{"compound": "low-density a-InGaZnO₄ (ρ = 5.24 g/cm³)", "system": "O atom (bonded to 3 Zn; 3.00 Å from the defect) at an O vacancy holding one H (charge -1; as H on metal; the missing O was bonded to 1 In and 2 Zn; nearest metals In at 1.7 Å, Zn at 1.8 Å, Zn at 1.9 Å, Zn at 2.5 Å and Zn at 3.2 Å)", "method": "HSE06 on r2SCAN geometries", "remark": "such values missed their lab check; a learned potential made the glass; metals trap two of the electrons, and in HSE06 such forms are almost never as stable as charge +1", "¹⁷O quadrupole coupling C_Q (eQV_zz/h) [MHz]": 4.04}